SrLaAuGe(110) surface [F4̄3m], 10.6 Å film / BEEF-vdW (remark: doubtful: it includes the strain energy of another functional's geometry) / γ_surf: 0.68 J m⁻²